Computed values

With PET-OMat-S (machine-learned potential), we obtain for tetragonal Sn3NiEu [I4mm, No. 107] a shear modulus (VRH average) of 18.09 GPa, a modulus of elasticity (Hill average) of 49.42 GPa, an elastic constant C11 of 93.71 GPa, an elastic constant C12 of 47.80 GPa, an elastic constant C13 of 42.80 GPa and an elastic constant C33 of 98.02 GPa.
Calculations on tetragonal Sr3Ge2O7 [I4/mmm, No. 139] (+3% uniaxial strain along [110]) with TASK yield a CBM effective mass of 0.42 m_e.
Calculations on rhombohedral V2Ti2C3N [R-3m, No. 166] with r2SCAN+rVV10 yield a ΔHf of -1.09 eV atom⁻¹.
With rev-vdW-DF2, we obtain for orthorhombic CuLiCl3 [Cmc21, No. 36] a ΔHf of -1.13 eV atom⁻¹.
With WC, we obtain for hexagonal GaInS3 [P61, No. 169] a CBM effective mass of 0.22 m_e.
Calculations on ScY2AlGaN5 [Cm] with DFT (PBEsol) (remark: doubtful) yield a CBM effective mass of 1.01 m_e.
Calculations on monoclinic Au2GeO3 [Cc, No. 9] with SevenNet-l3i5 (machine-learned potential) yield a ΔHf of -0.60 eV atom⁻¹.
With PET-MAD-S 1.6 (machine-learned potential), we obtain for trigonal PtHf3Te8 [P-3m1, No. 164] (remark: doubtful: it includes the strain energy of another functional's geometry) a ΔHf of -0.86 eV atom⁻¹.